Calculations on HfLaSbO₆ (space group P312, #149) with BLYP yield a wavenumber of the lowest-lying optical phonon at the Brillouin zone centre (negative if imaginary) of 88.20 cm⁻¹.
Calculations on Ca₃Se₂S (space group Pm, #6) with PET-OMAD-S (machine-learned potential) yield a wavenumber of the lowest-lying optical phonon at the Brillouin zone centre (negative if imaginary) of 25.49 cm⁻¹.